DFT results

AgInSn3 (100) surface (space group C2/m), slab thickness = 9.2 Å
functional: PBEsol
remark: doubtful
near-Fermi-level density of states (DOS, window half-width ≈ 0.2 eV): 0.426 states/eV per atom

Co5Cu2 (space group R-3m)
functional: r²SCAN
near-Fermi-level density of states (DOS, window half-width ≈ 0.2 eV): 0.634 states/eV per atom
spin polarization P close to the Fermi level: -58.33 %
maximum local spin moment: 1.889 Bohr magnetons